Simulation summary

Q: What does r2SCAN+rVV10 give for the etch step *Al + *OH + HF(g) + H2O(g) → *Al-F + H2O(g) + H2O(g) (HF turning OH into H2O, with H2O as the proton's relay) on hydroxylated α-Al2O3(1-102) with 4.1 terminal and 4.1 bridging OH per nm² (1.22 nm² cell) (remark: not checked against measurements)?
A: The ΔE_ads of the co-adsorbed reactant pair (negative if favorable) is -2.85 eV, the E_rxn (non-interacting products minus non-interacting reactants) is -0.56 eV, the relative energy of the adsorbed product state (separated reactants = 0) is -4.43 eV and the energy cost of releasing both volatile products from the surface into the gas phase is 3.87 eV.

Q: What does r2SCAN+rVV10 give for the etch step (*Ge)SiH3 + HF(g) + H2O(g) → *GeH + H2O(g) + SiH3F(g) (HF breaking the last Si-Ge back bond, with H2O as the proton's relay) on Ge(111), with one H on each top Ge atom (1.25 nm² cell) (remark: not checked against measurements)?
A: The ΔE_ads of the co-adsorbed reactant pair (negative if favorable) is -0.72 eV, the E_rxn (non-interacting products minus non-interacting reactants) is -0.84 eV, the relative energy of the adsorbed product state (separated reactants = 0) is -1.25 eV and the energy cost of releasing both volatile products from the surface into the gas phase is 0.41 eV.

Task: estimate the RPBE//r2SCAN+rVV10 result for the etch step (*O)3Si(OH) + HF(g) + NH3(g) → (*O)2SiF(OH) + *OH + NH3(g) (HF breaking the Si-O back bond, with NH3 as the proton's relay) on amorphous SiO2 with a free OH density of 1.4 nm⁻² (at the Si that starts bonded to O at 1.62, O at 1.63, O at 1.65 and O at 1.66 Å, whose 1.66 Å bond breaks, 1.45 nm² cell) (remark: not checked against measurements; one patch of a glass that a learned potential made; one site of one small amorphous model; the surface is metastable, as it has a lower form).
Answer: ΔE_ads of the co-adsorbed reactant pair (negative if favorable) -0.78 eV and relative energy of the adsorbed product state (separated reactants = 0) -1.65 eV

Task: estimate the RPBE//r2SCAN+rVV10 result for the etch step (*N)2(*NH)Si(NH2) + HF(g) + H2O(g) → (*N)2SiF(NH2)···*NH2 + H2O(g) (HF adding across the Si-N back bond (to *NH), with H2O as the proton's relay) on a-Si3N4 surface model with 4.3 NH2 sites and 4.3 NH sites per nm² (at the Si that starts bonded to N at 1.71, N at 1.71, N at 1.81 and N at 1.85 Å, 1.16 nm² cell) (remark: not checked against measurements; one patch of a glass that a learned potential made; one site of one small amorphous model; the surface is metastable, as it has a lower form).
Answer: ΔE_ads of the co-adsorbed reactant pair (negative if favorable) -1.02 eV

Q: What does HSE06-D3(BJ)//r2SCAN+rVV10 give for the etch step (*N)(*O)2Si(OH) + H2O(g) + H2O(g) → (*O)2Si(OH)2 + *NH + H2O(g) (H2O breaking the Si-N back bond, with a second H2O as the proton's relay) on a-Si2N2O (1.7 NH2 nm⁻², 3.4 OH nm⁻², 3.4 NH nm⁻²) (at the Si that starts bonded to O at 1.62, O at 1.63, O at 1.63 and N at 1.71 Å, whose 1.71 Å bond breaks, 1.18 nm² cell) (remark: not checked against measurements; one patch of a glass that a learned potential made; one site of one small amorphous model; the surface is metastable, as it has a lower form)?
A: The ΔE_ads of the co-adsorbed reactant pair (negative if favorable) is -1.48 eV and the ΔE on going from isolated reactants to isolated products at the preferred site among those tested is -0.36 eV.

Q: What does RPBE//r2SCAN+rVV10 give for the etch step (*Si)3Si(OH) + HF(g) + H2O(g) → (*Si)3SiF + H2O(g) + H2O(g) (HF replacing OH, with H2O as the proton's relay) on Si(111), with one OH on each top Si atom (1.15 nm² cell) (remark: not checked against measurements)?
A: The ΔE_ads of the co-adsorbed reactant pair (negative if favorable) is -0.82 eV, the E_rxn (non-interacting products minus non-interacting reactants) is -0.37 eV, the relative energy of the adsorbed product state (separated reactants = 0) is -0.84 eV and the energy cost of releasing both volatile products from the surface into the gas phase is 0.47 eV.